DFT results

| crystal | system | method | remark | transition level above valence band of amorphous Si3N4 (0/-1) [eV] |
|---|---|---|---|---|
| Si dangling bond (backed by two N and one O) near the interface of SiO2 on Si3N4 | 0.7 Å deep in a-Si<sub>3</sub>N<sub>4</sub>, measured from interface 2 | r2SCAN meta-GGA | one site in one model; the same calculation in HSE06 missed its lab check | 1.71 |